Calculated properties

- IrCuAl2 (P4/mmm), -1% (100) biaxial strain: PET-OMat-S (machine-learned potential) strain-induced change in total energy 1.747 meV atom⁻¹, mean biaxial stress (tension positive) -2.020 GPa
- VZrS2Se2, two-dimensional (2D) nanosheet: DFT (PBE) N(E) within ~0.2 eV of E_F 0.518 states/eV per atom, spin polarization near the Fermi level 82.62 %, maximum spin magnetic moment on a single atom 1.100 Bohr magnetons
- Al3Sn (I4/mmm): PBE+D3(BJ) (remark: without LO-TO splitting) ω_max(Γ) 253 cm-1
- PdNiSi (F-43m): DFT (PBE) softest optical mode frequency at q = 0 (negative if unstable) 195.4 cm-1
- WMoSe3Te, two-dimensional (2D) nanosheet: DFT (r2SCAN) (remark: doubtful) E_vac − E_CBM 4.08 eV
- Cs2AgGaCl6 (P-3m1): PW91 (remark: doubtful) m_h* (harmonic average over directions) 4.771 m_e
- MgGaInO4 (Imma): HSE06@PBE computed band-gap energy 3.78 eV
- AuGaPAs (Pmm2): DFT (r2SCAN) N(E) within ~0.2 eV of E_F 0.327 states/eV per atom, mean Fermi velocity ⟨v_F⟩ 7.317 10⁵ m/s